| crystal | space group | case | theory | remark | result |
|---|---|---|---|---|---|
| AlLa₂NiO₆ | R3̄ | - | PET-OMat-S (machine-learned potential) | without LO-TO splitting | top zone-centre optical mode 622 cm⁻¹ |
| Mo₂S₈VW | Pm | - | r2SCAN+D3(BJ) | - | enthalpy of formation -0.88 eV per atom |
| CsCl-type RuSi | Pm3̄m | +2% biaxial strain in (001), no Poisson relaxation | PBE | doubtful | mean density of states in a window of roughly ±0.2 eV centred on E_F 0.145 states/eV per atom |
| PbSb2O6-type CaO₆Sb₂ | - | +2.4% biaxial strain in (101̄0), no Poisson relaxation | HSEsol | - | computed lowest direct bandgap 4.477 eV |
| ordered Ca₀.₅Ba₀.₅O₂ | P2₁/c | - | PBEsol | - | Θ_D (elastic) 380.8 K |
| HfN₃Zr₂ | P3̄m1 | [112̄0] axis strained uniaxially by +1% | r2SCAN | - | mean strain normal to the load axis -0.202 % |
| O₆ReW | P4/mmm | biaxially strained by +1.5% in the (001) plane | r2SCAN | - | mean density of states in a window of roughly ±0.2 eV centred on E_F 0.176 states/eV per atom |
| C₂SiTa | P3m1 | under 6 GPa | PBEsol | - | ΔV/V_0 -2.664 % |
| FeCo2PtNi4 | P4mm | - | EAM (force field) | - | lowest ω_opt(Γ) (< 0 if imaginary) 116.1 cm⁻¹ |
| HgN₂Zr | R3̄m | - | MACE-MPA-0 (machine-learned potential) | - | enthalpy of formation -0.31 eV per atom |
| HfSi₄Ta₃ | Pmma | under 6 GPa | LDA | - | maximum distance from Hf to its first-shell neighbors 2.962 Å; ΔV/V_0 -3.277 % |
| AgIn | P6̄m2 | [112̄0] axis strained uniaxially by +1.5% | PBE | without LO-TO splitting | top zone-centre optical mode 139 cm⁻¹ |